First-principles data

According to PET-OMat-S (machine-learned potential), Mo$_3$Cr$_2$C$_2$N$_3$ in I4mm, tetragonal has a volume of 9.8 Å³ per atom.